Computed values

Compound	Space group	Functional	E_f [eV/atom]
ordered Rb0.5Na2.5As	R-3m, #166	r2SCAN+rVV10	-0.51